formula & case & method & remark & result \\
\hline
hydroxylated monoclinic ZrO2(-111), with 2.3 terminal OH, 2.3 bridging OH and 2.3 H2O per nm² & reaction O-H* + GaMe3 → O-GaMe2* + CH4 (first ligand exchange), 1.33 nm² surface cell & r2SCAN+rVV10 & not checked against measurements & reaction energy (from the separated reactants to the separated products) -2.05 eV; reaction energy (from the separated reactants to the adsorbed products, before desorption) -2.34 eV; desorption energy of the gaseous product 0.29 eV \\
bare Mo(110) surface & reaction MoCl5 → MoCl4* + Cl* at a full inhibitor layer of 3-hexyne (bound by hexyne → C6H9* + ½ H2; 3.3 per nm²), 1.54 nm² supercell & optB88-vdW//r2SCAN+rVV10 & not checked against measurements; a product has no bond to the surface, and might desorb & reaction energy (from the separated reactants to the adsorbed products) -1.94 eV \\
surface reaction SiI$_{2}$CH$_{2}$CHCH$_{2}$_ads → CH$_{2}$CHCH$_{2}$_ads + SiI$_{2}$_ads at the Co/Si-terminated (100) surface of CoSi & - & optB88-vdW//rev-vdW-DF2 & not checked against measurements; a pose with a barely broken bond is lower & reaction energy (each species adsorbed separately) -0.22 eV \\
CH$_{3}$CH(CH$_{3}$)NH$_{2}$(ads) → CH$_{3}$CH(CH$_{3}$)NH(ads) + H(ads) on NiSi(111) with mixed Ni/Si termination & - & r2SCAN+rVV10//rev-vdW-DF2 & not checked against measurements & reaction energy (each species adsorbed separately) -0.42 eV \\
NiAl(110) bearing 1.1 F per nm² on the terrace & etch step *Ni + *F → NiF(g) (the Ni is an adatom, and takes F from the terrace), 0.92 nm² surface cell & rev-vdW-DF2//r2SCAN+rVV10 & not checked against measurements; another form of the site takes a further ligand with no barrier & reaction energy (to the adsorbed products, before desorption) 0.24 eV; reaction energy (to the adsorbed product in its lowest form found) -0.09 eV \\
non-crystalline HfO$_{2}$ with 6.7 surface OH groups per square nanometer & reaction OH* + Hhfac → hfac* + H2O (Hhfac = hexafluoroacetylacetone (enol)), 1.19 nm² supercell & ωB97M-V//r2SCAN+rVV10 & not checked against measurements; one patch of a glass that a learned potential made; other bonds change too & reaction energy (from the separated reactants to the adsorbed products) -2.15 eV; reaction energy (from the separated reactants to the separated products) -0.28 eV; desorption energy of the gaseous product 1.87 eV \\
reaction Ru(C6H6)(tmm)* + O* → Ru(tmm)* + cyclo[CH(O)CHCHCHCHCH]* on Ru(0001) & tmm: trimethylenemethane & optB88-vdW//rev-vdW-DF2 & this method puts whole depositions too far uphill & reaction energy (each species adsorbed separately) -1.31 eV \\
non-crystalline Al$_{2}$O$_{3}$ with 7.2 surface OH groups per square nanometer & reaction MoCl5 → MoCl4* + Cl* at a full inhibitor layer of 1,2,4-triazole (bound by triazole + OH* → C2H2N3* + H2O; 2.7 per nm²), 1.11 nm² supercell & rev-vdW-DF2//r2SCAN+rVV10 & not checked against measurements; one patch of a glass that a learned potential made; the slab has a lower form & reaction energy (from the separated reactants to the adsorbed products) -1.46 eV \\
fragmentation of adsorbed SiF$_{2}$N(CH$_{3}$)$_{2}$ into N(CH$_{3}$)$_{2}$ and SiF$_{2}$ adspecies on Si-terminated TiSi$_{2}$(111), Strukturbericht C54 & - & optB88-vdW//rev-vdW-DF2 & not checked against measurements & reaction energy (each species adsorbed separately) 0.60 eV \\
non-crystalline SiO$_{2}$ with 4.1 surface OH groups per square nanometer & reaction O-H* + HfCp(NMe2)3 → O-Hf(C5H5)(NMe2)2* + HNMe2 (HfCp(NMe2)3 = (cyclopentadienyl)tris(dimethylamido)hafnium) at a full inhibitor layer of acetic acid (bound by AcOH + OH* → C2H3O2* + H2O; 3.4 per nm²), less one molecule per cell,, 1.45 nm² supercell & optB88-vdW//r2SCAN+rVV10 & not checked against measurements; one patch of a glass that a learned potential made; the slab has a lower form & reaction energy (from the separated reactants to the adsorbed products) -1.88 eV; reaction energy (from the separated reactants to the separated products) -1.39 eV \\
N-transfer step from adsorbed CH$_{3}$C(N)N to the Co(0001) surface, CH$_{3}$C(N)N* → CH$_{3}$CN* + N* & - & r2SCAN+rVV10//rev-vdW-DF2 & not checked against measurements & reaction energy (each species adsorbed separately) -0.01 eV \\
otherwise H-covered 4H-SiC(0001) with bilayer steps & reaction CH3* + H* → CH2* + H2(g) (elimination from an adsorbed fragment; the group's H leaves with the other site's H) at an atom of a step's edge and the lower terrace's nearest (C-CH3 and Si-H), 2.62 nm² cell & RPBE//r2SCAN+rVV10 & not checked against measurements & reaction energy (to the separated products) 1.63 eV; reaction energy (to the adsorbed products, before desorption) 1.65 eV; desorption energy of the gaseous product -0.02 eV \\
Pt(111) with 3.7 F per nm² on its terrace & etch step *PtF2 + *F → PtF3(g) (the Pt is an adatom, and takes F from the terrace), 1.07 nm² cell & rev-vdW-DF2//r2SCAN+rVV10 & not checked against measurements; its electronic state is in doubt; the open-shell product is less sure & reaction energy (to the separated products) 2.84 eV; desorption energy of the gaseous product 3.14 eV \\
dissociation of adsorbed H$_{2}$O into adsorbed OH and H on O-precovered Rh(111) (11.9 O atoms per nm²) & surface cell area 1.01 nm² & optB88-vdW//rev-vdW-DF2 & not checked against measurements & reaction energy (each species adsorbed separately) 1.41 eV \\
non-crystalline TiO$_{2}$ with 4.1 surface OH groups per square nanometer & reaction Hf(OtBu)4 → Hf(OtBu)3* + OtBu* (Hf(OtBu)4 = tetrakis(tert-butoxo)hafnium), 1.46 nm² supercell & ωB97M-V//r2SCAN+rVV10 & not checked against measurements; one patch of a glass that a learned potential made; the product is barely a minimum & reaction energy (from the separated reactants to the adsorbed products) -2.14 eV \\
H-transfer step from adsorbed HCO to the Ni(111) surface, HCO* → CO* + H* & - & optB88-vdW//rev-vdW-DF2 & not checked against measurements & reaction energy (each species adsorbed separately) -1.21 eV \\